## amorphous InGaZnO4 (cooled at 270 K/ps), O atom (bonded to 3 In and 1 Ga at 1.98 to 2.25 Å), defect-free, quenched sample 5
HSE06 on r²SCAN geometries results
remark: such values missed their lab check; a learned potential made the glass; the sign means little, as η is near 1
quadrupole coupling C_Q of ¹⁷O: 1.06 MHz